First-principles data

* Si-O bond breaking by H2O2(aq), without O-O scission, in SiO2 modeled as a Si(OH)3-OSi(OH)3 cluster, microsolvated by 3 extra waters, 1 mol/L etchant, associative route: ωB97M-V/C-PCM//B3LYP-D4 (remark: this method missed its lab check) Gibbs energy of the reactant complex relative to the separated reactants (25 °C) 7.1 kJ/mol, Gibbs energy of the first transition state relative to the separated reactants (Si-O forms and H transfer, 25 °C) 77.0 kJ/mol, Gibbs energy of the first intermediate relative to the separated reactants (adduct, 25 °C) 69.4 kJ/mol, Gibbs energy of the second transition state relative to the separated reactants (H transfer, 25 °C) 76.1 kJ/mol, Gibbs energy of the second intermediate relative to the separated reactants (adduct, 25 °C) 71.9 kJ/mol, Gibbs energy of the third transition state relative to the separated reactants (Si-O breaks, 25 °C) 71.2 kJ/mol
* substrate-free GeO2 film (tetragonal rutile, P42/mnm) with (110) orientation and 4 layers of cations, 2×1 slab, coverage of 1 H2O per 36 Å² on each face: r²SCAN on r²SCAN+rVV10 geometries (remark: not checked against measurements; sensitive to the arrangement of H) magnitude of the difference between its faces' vacuum levels 0.00 eV
* gas-phase reaction ZnF → Zn + F: PBE0-D3(BJ) Zn-F distance to the leaving ligand in the reactant 1.776 Å, total Wiberg-Mayer bond order to the leaving ligand 0.37, relaxed force constant of the bond that breaks 321 N/m, Bader charge on the leaving ligand in the reactant -0.71 e, electronic dissociation energy to unrelaxed fragments 287 kJ/mol
* amorphous indium gallium zinc oxide with an atomic ratio of In:Ga:Zn = 2:1:1, O atom (bonded to 2 In and 2 Zn; 3.91 Å from the defect) at an O vacancy holding one H (charge +1; as H on metal; the missing O was bonded to 2 In and 1 Ga; nearest metals In at 2.1 Å, In at 2.4 Å, Zn at 2.6 Å, Ga at 2.7 Å and Zn at 3.1 Å): HSE06 on r²SCAN geometries (remark: such values missed their lab check; a learned potential made the glass) quadrupole coupling C_Q of ¹⁷O -4.01 MHz
* ligand-exchange pathway from Rh(CH2CHCH2)(CO)2 + BH3 to RhH(CO)2 + BH2CH2CHCH2 in the gas phase: ωB97X-D3(BJ) transition-state entropy at 298 K and 1 bar (relative to the separated reactants, singlet path, step 2 of 2) -148.3 J/(mol K), zero-point contribution to the transition-state enthalpy (relative to the separated reactants, singlet path, step 2 of 2) 8.7 kJ/mol
* VSi2 (vanadium disilicide) in P6222, H bound to the V vacancy: r²SCAN+rVV10 on rescaled r²SCAN geometries (remark: not checked against measurements) log10 of the vacancies per host atom needed to trap half of the H (100 °C) -7.5, log10 of the vacancies per host atom needed to trap half of the H (400 °C) -4.6, log10 of the vacancies per host atom needed to trap half of the H (800 °C) -3.2
* InGaZnO4 (amorphous), O atom (bonded to 2 Ga and 1 Zn; 2.84 Å from the defect) at an O vacancy (charge +2; the missing O was bonded to 1 In, 1 Ga and 1 Zn; nearest metals In at 1.7 Å, Zn at 2.1 Å, Zn at 3.0 Å, Ga at 3.1 Å and Ga at 3.4 Å): LAK on r²SCAN geometries (remark: such values missed their lab check; a learned potential made the glass; includes a lasting rearrangement of the glass; the sign means little, as η is near 1) quadrupole coupling C_Q of ¹⁷O -4.05 MHz
* MgO (magnesium oxide), In_Mg center, net charge +1 e: DFT-r2SCAN on-site force constant of In (in any direction) 23.0 eV/Å²
* perovskite LaScO3, (111) film at +2% biaxial strain, space group P21/c: DFT (LDA) (remark: not checked against measurements) theoretical band gap 3.88 eV
* an intermediate of the gas-phase reaction HN(CH3)2 + SiCl(OSiH3)3 → HCl + Si(OSiH3)3(N(CH3)2), singlet, whose only reacting bonds are the old H-N and the new Si-N; second reactant: a molecular model of a chloride; surface modeled: silica: ωB97X-D3(BJ) H-N distance (bond that the reaction breaks) 1.08 Å, H-N Mayer bond order (bond that the reaction breaks) 0.73, Si-Cl distance (bond that the reaction breaks) 3.22 Å, Si-Cl Mayer bond order (bond that the reaction breaks) 0.17, H-Cl distance (bond that the reaction forms) 1.86 Å, H-Cl Mayer bond order (bond that the reaction forms) 0.36
* β-Si3N4 in P63/m, Ag migration by the interstitial mechanism, path: the lowest for long-range travel along one line, charge 0: DFT-r2SCAN (remark: the supercell may bias an open shell's anisotropy; not checked against measurements) slope of the migration barrier with tensile biaxial strain in the (001) plane -11 meV/%, slope of the migration barrier with tensile strain under uniaxial stress along [100] -3 meV/%
* fcc Ir(111) surface with an added Ir layer whose lattice sites are randomly filled to a coverage of 0.5 ML, 2-sample average, 102 Å² lateral cell: r²SCAN + Boltzmann transport (remark: this method missed its lab check) diffuseness 1 - p of electron scattering (share of drift momentum lost, 0 if specular) 0.857, added resistivity times thickness per surface of a thick film 5.02 μΩ cm nm
* monoclinic HfO2 in P21/c, Ir on Hf's site, net spin 1 μB at charge -2 and 0 μB at charge -3: HISS (remark: one charge is never the lowest (negative U); such values missed their lab check) relaxation energy (charge -2, from the geometry of charge -3) 1.02 eV, Huang Rhys factor (charge -2, from the geometry of charge -3) 36, effective phonon energy (charge -2, along the -2/-3 configuration coordinate) 22 meV, relaxation energy (charge -3, from the geometry of charge -2) 1.18 eV, Huang Rhys factor (charge -3, from the geometry of charge -2) 37, effective phonon energy (charge -3, along the -2/-3 configuration coordinate) 27 meV
* non-crystalline Ga-Zn oxide of metal composition Ga:Zn = 2:1, Ga atom (neighbours O at 1.78, 1.87 and 1.89 Å; nearest metal Ga at 2.77 Å; 1.82 Å from the defect) with the most spin in its sphere at an O vacancy (charge +1; the missing O was bonded to 2 Ga and 2 Zn; nearest metals Ga at 1.8 Å, Ga at 2.0 Å, Zn at 2.5 Å, Zn at 2.5 Å and Zn at 2.8 Å): LAK on r²SCAN geometries (remark: a learned potential made the glass; this form is never the stable one in HSE06) net s spin on the atom (in its PAW sphere) 0.057 electrons, net p spin on the atom (in its PAW sphere) 0.064 electrons, net d spin on the atom (in its PAW sphere) 0.014 electrons
* Al + Rh system (two neutral atoms in free space), lowest-energy state found, classical scattering from the repulsive branch, as a function of c.m. collision energy: scalar-relativistic LDA (remark: not checked against measurements) momentum-transfer cross section (at 100 eV) 3.51 Å², momentum-transfer cross section (at 300 eV) 2.16 Å², momentum-transfer cross section (at 1000 eV) 1.08 Å², momentum-transfer cross section (at 3000 eV) 0.519 Å²
* substitutional N on the O site in amorphous In-Ga-O (In:Ga = 1:1), former O site (originally 3 × Ga at 1.89/1.92/2.20 Å, 1 × In at 2.16 Å): DFT-HSE06 (remark: a learned potential made the glass; not checked against measurements, and a related check on crystals missed; a single hole may be bound too weakly; one site in one model; includes a lasting rearrangement of the glass) effective correlation energy U -0.35 eV
* cubic STO in Pm-3m, Y_Ti center: DFT-HSE06 (remark: not checked against measurements) emission width at 300 K (electron capture at charge 0) 0.74 eV
* gas-phase reaction SnBr4 → SnBr3 + Br: PBE0-D3(BJ) bond dissociation enthalpy at 298 K 282.1 kJ/mol, reaction entropy at 298 K and 1 bar 152 J/(mol K)
* Si-Ge bond breaking by OH⁻(aq) in SiGe modeled as a Si(GeH3)F2-GeH3 cluster, 3 additional explicit waters, etchant concentration 1 mol/L, associative mechanism, alternative to the lowest-energy path located: r²SCAN-D4/SMD//B3LYP-D4 (remark: this method missed its lab check; rough, as a constrained structure stands in for a saddle; ωB97M-V's barriers for Ge and SiGe are far above those from measured etch rates) Gibbs energy barrier at 25 °C (largest rise from the reactants or any minimum reached first) 39.5 kJ/mol
* Bi at the coincidence interface of Cu(111) with two sheets of graphene, one solute atom per 0.66 nm², matched at 12:13 surface cells, rotated by 16.1°, graphene strained by -1.5% and -1.5%: r²SCAN+rVV10 (remark: not checked against measurements; an idealized interface, with no sites tried inside the graphene) free-surface segregation energy from a substitutional site in bulk Cu (negative if bound) (solute on the Cu fracture surface) -2.81 eV
* amorphous In-Ga-Zn oxide (In:Ga:Zn = 4:2:3), In atom (neighbours O at 2.10, 2.18, 2.20, 2.24 and 2.27 Å; H at 1.87 Å; nearest metal In at 2.98 Å; 1.87 Å from the defect) at an O vacancy holding two H (charge 0; as two H on metals; the missing O was bonded to 3 In; nearest metals In at 1.9 Å, In at 2.2 Å, In at 2.3 Å, Zn at 2.9 Å and Zn at 3.2 Å): DFT-r2SCAN (remark: such values missed their lab check, which had only other elements; a learned potential made the glass) quadrupole coupling C_Q of ¹¹⁵In 175 MHz, field-gradient asymmetry η 0.51
* substrate-free TiO2 film (tetragonal rutile, P42/mnm) with (101) orientation and 6 layers of cations, 2×1 slab, coverage of 7 H2O per 50 Å² on each face: one-shot HSE06 on r²SCAN+rVV10 orbitals and geometries (remark: not checked against measurements; some molecules are loosely bound and turn easily; sensitive to the arrangement of H) change in ionisation energy from the bare film (from the bulk band edge, mean of both faces) -0.09 eV
* polar orthorhombic (Pca21) Hf0.5Zr0.5O2 with Sr on 6.25% of the cation sites and compensating vacancies on 3.12% of the O sites, (001) film at -2% biaxial strain, one quasi-random Hf15Zr15Sr2O62 cell, single domain, axis 1 the long one and 3 along the polarization as counted from fluorite: r²SCAN+rVV10 (remark: not checked against measurements) piezoelectric constant e31 -0.65 C/m², piezoelectric constant e32 -2.04 C/m², piezoelectric constant e15 -0.04 C/m², piezoelectric constant e24 0.61 C/m²
* surface reaction AlH2(CH2CHCH2)_ads → AlH(CH2CHCH2)_ads + H_ads on CoAl(110), Al/Co termination: harmonic transition-state theory on r²SCAN+rVV10//rev-vdW-DF2 (remark: the same calculation in rev-vdW-DF2 missed its lab check on barriers; the slab's lower magnetic state isn't used) log10 of the forward rate constant in s⁻¹ (200 °C) 13.0, log10 of the forward rate constant in s⁻¹ (300 °C) 13.0, log10 of the forward rate constant in s⁻¹ (400 °C) 13.0, log10 of the backward rate constant in s⁻¹ (300 °C, per site at unit coverages) 11.3, log10 of the reaction probability per collision from the gas (300 °C) 0.0
* polar o-Hf0.5Zr0.5O2 with 6.25% of the cations replaced by La and 1.56% of the O sites left vacant as compensation, +1% biaxial strain relative to the polar phase's (111) plane, lowest-energy orientation for this phase, one Hf15Zr15La2O63 SQS cell: DFT-PBEsol (remark: not checked against measurements) shortest edge of the pseudocubic cell 5.082 Å, middle edge of the pseudocubic cell 5.120 Å, longest edge of the pseudocubic cell 5.289 Å
* amorphous indium gallium zinc oxide with an atomic ratio of In:Ga:Zn = 1:3:2, O atom (bonded to 1 Ga and 2 Zn; 2.76 Å from the defect) at an O vacancy (charge +2; the missing O was bonded to 1 In, 1 Ga and 1 Zn; nearest metals Zn at 2.4 Å, In at 2.9 Å, Ga at 3.2 Å, Ga at 3.3 Å and Ga at 3.4 Å): DFT-r2SCAN (remark: not checked against measurements; a learned potential made the glass; without the cell's charged background, about 0.2 eV higher per unit of positive charge; with the core hole its sign may differ) initial-state O 1s binding-energy shift (relative to its element's mean in the defect-free film) -0.69 eV, initial-state O 1s binding-energy shift (relative to the same atom without the defect) 0.02 eV
* non-crystalline In-Zn oxide of metal composition In:Zn = 1:5, H atom (of a hydroxyl; nearest O at 0.969 and 2.08 Å; its O has Zn at 1.97 Å (which has 5 O), Zn at 2.03 Å (5 O), Zn at 2.10 Å (5 O)) at interstitial H (charge +1; as a hydroxyl; nearest metals Zn at 2.4 Å, Zn at 2.5 Å, Zn at 2.6 Å, Zn at 2.6 Å and Zn at 2.7 Å): LAK on r²SCAN geometries (remark: such values missed their lab check, which had only other elements; a learned potential made the glass; includes a lasting rearrangement of the glass) quadrupole coupling C_Q of ²H 0.281 MHz, field-gradient asymmetry η 0.03
* wurtzite AlN with Y on 8.33% of the cation sites, (0001) film at +2% biaxial strain, one quasi-random Al44Y4N48 cell: DFT-PBEsol (remark: not checked against measurements) lattice constant a 3.238 Å, lattice constant c 4.945 Å
* reaction Mo((CH3)3CN)2(N(CH3)2)2* + O* → Mo(CH3C(CH2)(CH3)N)((CH3)3CN)(N(CH3)2)2* + OH* on Mo(111): r²SCAN+rVV10//rev-vdW-DF2 (remark: this method puts whole depositions too far uphill) reaction energy (each species adsorbed separately) 0.31 eV
* TiO2 (anatase, 8 f.u.) with Sc on 2 of the Ti sites and 2 Li in interstitial positions, lowest-energy arrangement identified, zero stress, space group P-1, ideal anatase setting with a ≤ b, monodomain, clamped (constant-strain) response at 0 K: r²SCAN+rVV10 with PBEsol's Born charges and ε∞ (remark: this method missed its lab check; functionals give different space groups) lowest principal static permittivity 20.5, middle principal static permittivity 44.1, highest principal static permittivity 141
* wurtzite ZnO doped with 4.17% Be on the cation sites, zero pressure, one Zn46Be2O48 SQS: r²SCAN+rVV10 (remark: this method missed its lab check) optical permittivity perpendicular to c 4.27, optical permittivity along c 4.35
* H2O on OH/H-terminated Si(100)-(2×1), one of each per dimer, with the OH groups all on one side of the dimer row, not dissociated, surface concentration 0.85E14 cm-2: ωB97M-V//r²SCAN+rVV10 (remark: not checked against measurements) adsorption energy (negative if bound) -0.63 eV